Calculated properties

The band of the O-H stretch of weakly hydrogen-bonded OH bonded to Si (one mode per cell) at the reacting site after the step O-H* + (O)2Hf(C5H5)(NMe2)* → (O)3Hf(C5H5)* + HNMe2 (earlier: HfCp(NMe2)3 binds at O-H and loses NMe2 as HNMe2, then the grafted group loses NMe2 as HNMe2 to another O-H) on amorphous SiO₂ slab bearing 4.1 OH per square nanometer of surface (cell covering 1.5 square nanometres) was studied in DFT-PBEsol (remark: not checked against measurements; one small patch, and a learned potential made the glass; the product may have lower forms), where its infrared intensity (per cell, field normal to the surface) equals 8.6 km/mol.
Within r2SCAN+rVV10, the band of the Mo-O stretch of O bonded to Hf and Mo (one mode per cell) at the reacting site after the step O-MoF5* + H2O → O-MoF4(OH)* + HF (earlier: MoF6 binds at O-H and loses F as HF) on hydroxylated monoclinic HfO₂(1̄11) slab carrying 2.3 bridging and 2.3 terminal OH groups per square nanometer (cell covering 1.3 square nanometres) (remark: not checked against measurements; other bonds also changed, which the equation doesn't show; the product may have lower forms) is found to have an infrared intensity (per cell, field normal to the surface) of 1.1 km/mol.
The band of the C-C stretch of CH bonded to two C and Mo (mixed with the bend of CH bonded to two C and Mo; bend of CH bonded to two C and two Mo; the 3rd highest in wavenumber of 3 such; one mode per cell) at the reacting site after the step aniline → NHPh* + H* (aniline dissociates at a bond to H) on bare Mo(110) (1.1 nm² cell) was studied in r2SCAN+rVV10 (remark: not checked against measurements; the product may have lower forms), where its infrared intensity (per cell, field normal to the surface) equals 0.0 km/mol.
Within rev-vdW-DF2, the band of the Ir-F stretch of F bonded to Ir and Mo (2 modes per cell) at the reacting site after the step MoF6 → MoF5* + F* on clean Ir(111) (cell covering 1.0 square nanometres) (remark: not checked against measurements; the product may have lower forms) is found to have an infrared intensity (per cell, field normal to the surface) of 6.7 km/mol.
Within r2SCAN+rVV10, the band of the scissor of NH2 bonded to Hf (mixed with the scissor of NH2 bonded to Hf and Si; 2 modes per cell) at the reacting site after the step N-H* + N-Hf(NH2)3* → (N)2Hf(NH2)2* + NH3 (earlier: HfCl4 binds at N-H and loses Cl as HCl, then NH3 replaces the grafted group's Cl with NH2, releasing HCl (three times)) on β-Si₃N₄(0001) with 6.0 NH₂/nm² and 6.0 NH/nm² (cell covering 1.5 square nanometres) (remark: not checked against measurements; the product may have lower forms) is found to have an infrared intensity (per cell, field normal to the surface) of 76 km/mol.
The band of the antisymmetric C-H stretch of CH3 bonded to Pt (6 modes per cell) at the reacting site after the step Pt(MeCp)Me3 → C9H15Pt* + H* (Pt(MeCp)Me3 dissociates at a C-H bond of the ring's methyl) on bare Ru(0001) (1.0 nm² cell) was studied in r2SCAN+rVV10 (remark: not checked against measurements; the product may have lower forms), where its infrared intensity (per cell, field normal to the surface) equals 42 km/mol.
Within r2SCAN+rVV10, the band of the Hf-O stretch of O bonded to Hf and three Mg (mixed with the Mg-O stretch of O bonded to Hf and three Mg; one mode per cell) at the reacting site after the step O-H* + Hf(NMe2)4 → O-Hf(NMe2)3* + HNMe2 on hydroxylated MgO(111) surface (13.1 bridging OH/nm²) (cell covering 0.9 square nanometres) (remark: not checked against measurements; the product may have lower forms) is found to have an infrared intensity (per cell, field normal to the surface) of 140 km/mol.
The band of the O-H stretch of hydrogen-bonded OH bonded to two Zr (one mode per cell) at the reacting site after the step O-H* + HfCl4 → O-HfCl3* + HCl on hydroxylated monoclinic ZrO₂(001) slab carrying 7.5 bridging OH groups per square nanometer (cell covering 1.1 square nanometres) was studied in rev-vdW-DF2 (remark: not checked against measurements; the product may have lower forms), where its infrared intensity (per cell, field normal to the surface) equals 1.5 km/mol.